DFT results

formula & space group & case & method & remark & result \\
\hline
low-k organosilicate glass (SiCOH) with a 2:3 CH3:Si ratio (Si27C18O45H54 supercell) & - & reaction Si-CH3 + HBr → Si-Br + CH4 of one molecule with one Si-CH3 bond, one bond chosen for a low TS, 1.85 Å long, coordination 3 O + 1 C at the attacked Si and 3 H + 1 Si at the leaving C, angles to the bond at that C 110°, 111°, 112° & PBE0-D3(BJ) on r2SCAN+rVV10 geometries & barely checked against measurements; the glass is a bond-switching model; probably about 0.2 eV too low, to judge by coupled cluster on molecules & transition-state energy (relative to the free gas and the empty glass) 1.26 eV; activation barrier (from the molecule's lowest state beside the bond) 1.62 eV \\
the reaction CCHCH2CCCH2CH2CHO* + O* → CCHCH2CCCH2CH2CO* + OH* on Ir(211) & - & - & rev-vdW-DF2 & not checked against measurements & reaction energy (each species adsorbed separately) -0.22 eV \\
isolated neutral Br–Te diatomic system & - & lowest state identified, negative values mean the tellurium end is negative & scalar-relativistic r2SCAN & - & dipole moment (0.7 Å apart) -2.03 D; dipole moment (0.8 Å apart) -2.36 D; dipole moment (0.9 Å apart) -2.03 D; dipole moment (1 Å apart) -1.99 D; dipole moment (1.1 Å apart) -2.09 D; dipole moment (1.2 Å apart) -2.20 D \\
the aqueous equilibrium [Ce(H2O)9]⁴⁺ + C3H2O4²⁻ ⇌ [Ce(C3H3O4)(OH)(H2O)6]²⁺ + 2 H2O & - & ligand, in any protonation state: malonate & ωB97M-V/SMD//B3LYP-D4 with 12 explicit outer waters & this method missed its lab check; the method's mean absolute error on like measurements is 1.8 log units & log10 of the binding constant at 25 °C 9.4; standard Gibbs energy of reaction at 25 °C -53.7 kJ/mol \\
gaseous Ga(NH3) & - & name: amminegallium & binary-encounter-Bethe (BEB) theory on Hartree-Fock orbitals with an ωB97M-V threshold & not checked against measurements & peak total electron-impact ionization cross section 8.04 Å²; electron energy at the peak of the ionization cross section 53 eV \\
monoclinic hafnium(IV) oxide & - & titanium interstitial defect (Ti_i), net spin moment: 0 μB for charge +4, 1 μB for charge +3 & DD-r2SCAN & such values missed their lab check & vertical emission energy if radiative (electron capture at charge +4) 2.69 eV; vertical photoionization energy (electron release from charge +3) 5.51 eV \\
B2 RuAl & Pm-3m & Ru on Al's site & r2SCAN & not checked against measurements & relaxation volume 2.4 Å³; change in the total moment from the defect 3.1 μB; slope of the formation energy with tensile biaxial strain in the (001) plane -36 meV/%; slope of the formation energy with tensile strain under uniaxial stress along [100] -12 meV/% \\
reaction N2H4* → 2 NH2* on Ru(0001) precovered with 1.3 PhEt per nm² & - & 1.59 nm² cell, PhEt: ethylbenzene & harmonic transition-state theory on optB88-vdW//rev-vdW-DF2 & the same calculation in rev-vdW-DF2 missed its lab check on clean surfaces' barriers & log10 of the forward rate constant in s⁻¹ (200 °C) 11.3; log10 of the forward rate constant in s⁻¹ (300 °C) 11.6; log10 of the forward rate constant in s⁻¹ (400 °C) 11.9; log10 of the backward rate constant in s⁻¹ (300 °C, per site at unit coverages) -4.4 \\
amorphous InGaZnO4 (a-InGaZnO4) & - & O atom (neighbours Zn at 1.90 Å (which has 4 O), Zn at 1.97 Å (5 O), In at 2.11 Å (6 O), Zn at 2.26 Å (5 O)), pristine structure from quench run 3, 1 eV line broadening, absolute energy scale set by the measured peak of ZnO & r2SCAN with a full core hole & such values missed their lab check; a learned potential made the glass & onset of the O K-edge absorption (where the cross-section reaches 0.25 Mb) 531.81 eV; centroid of the O K-edge absorption (over 528 to 548 eV) 538.37 eV; peak energy of the O K-edge absorption (1st of 2 peaks) 533.7 eV; peak energy of the O K-edge absorption (2nd of 2 peaks) 537.4 eV \\
amorphous multicomponent oxide with In, Ga and Zn cations in a mole ratio of 4:1:1 & - & metal with a share of the trapped electrons at an O vacancy (charge 0) & r2SCAN ΔSCF & not checked against measurements; a learned potential made the glass; some sites may ionize in a larger cell; some sites aren't minima in HSE06; some sites include a lasting rearrangement of the glass & core-level In 3d binding-energy shift (relative to its element's mean in the defect-free film, mean over 16 sites where that is In) -0.31 eV; core-level In 3d binding-energy shift (relative to its element's mean in the defect-free film, lowest of 16 sites where that is In) -0.59 eV; core-level In 3d binding-energy shift (relative to its element's mean in the defect-free film, highest of 16 sites where that is In) 0.03 eV; scatter (1σ) of the core-level In 3d binding-energy shift (over 16 sites where that is In) 0.20 eV; core-level In 3d binding-energy shift (relative to its element's mean in the defect-free film, mean over the 11 sites where it's bonded to 4 O) -0.36 eV; core-level In 3d binding-energy shift (relative to its element's mean in the defect-free film, mean over the 3 sites where it's bonded to 5 O) -0.16 eV \\
reaction Mo((CH3)3CN)2(N(CH3)2)2(g) + 14 N2H4(g) → Mo(s) + HN(CH3)2(g) + CH3NCH2(g) + 8 HCN(g) + 22 NH3(g) & - & - & rev-vdW-DF2 & this method missed its lab check, putting depositions too far uphill & electronic reaction energy -6.39 eV; reaction free energy with each gas at 1 bar (200 °C) -20.39 eV; reaction free energy with each gas at 1 bar (300 °C) -22.97 eV; reaction free energy with each gas at 1 bar (400 °C) -25.56 eV \\
reaction Ta(N(CH3)2)5* → Ta(CH3NCH2)(N(CH3)2)4* + H* on Al-terminated Al3Ta(110) & - & - & harmonic transition-state theory on optB88-vdW//rev-vdW-DF2 & the same calculation in rev-vdW-DF2 missed its lab check on barriers; the barrier may be too low, as DFT didn't follow the whole path & log10 of the forward rate constant in s⁻¹ (200 °C) 2.1; log10 of the forward rate constant in s⁻¹ (300 °C) 4.0; log10 of the forward rate constant in s⁻¹ (400 °C) 5.4; log10 of the backward rate constant in s⁻¹ (300 °C, per site at unit coverages) 4.9; log10 of the reaction probability per collision from the gas (300 °C) -5.5 \\
AlF* + H* -> Al* + HF* on CoAl(110) (Al/Co termination) & - & - & RPBE//rev-vdW-DF2 & the top lies below the separated reactants or products & activation barrier from the separately adsorbed reactants 2.63 eV \\
periclase (magnesium monoxide) & - & magnesium vacancy (V_Mg), charge +2, spin 2, about D4h symmetry, nucleus: O with 6 Mg at 2.08 to 2.14 Å, 2.94 Å from the atom with the most spin, mean of 8 alike & DD-PBE0 on HSE06 geometries & HSE06, which gave the structure, may spread the hole too far & isotropic ¹⁷O hyperfine coupling a -0.62 MHz; axial ¹⁷O hyperfine coupling b (A∥ = a + 2b) -1.16 MHz; quadrupole coupling eQVzz/h of ¹⁷O -0.68 MHz; net spin on the atom (in its Voronoi cell) 0.024 electrons \\
reaction Co(Me-amd)2(g) + SiHCl3(g) → CoSi(s) + 2 CH3NCNCH3(g) + C2H4(g) + 3 HCl(g) & - & Me-amd: N,N'-dimethylacetamidinate & optB88-vdW//rev-vdW-DF2 & this method missed its lab check, putting depositions too far uphill & electronic reaction energy 3.72 eV; reaction free energy with each gas at 1 bar (200 °C) 0.63 eV; reaction free energy with each gas at 1 bar (300 °C) 0.06 eV; reaction free energy with each gas at 1 bar (400 °C) -0.50 eV \\
the aqueous cleavage of the Si-O bond of SiF3-OSi(OH)3 (a cluster model of SiO2) by H2PO4⁻ & - & 3 further explicit waters, etchant at 1 mol/L, associative path & PBE0-D3(BJ)/SMD//B3LYP-D4 & this method missed its lab check; in ωB97M-V/SMD it lies below a neighboring minimum, so is no barrier from that side & Gibbs energy of the third transition state relative to the separated reactants (H transfer, 25 °C) -10.3 kJ/mol \\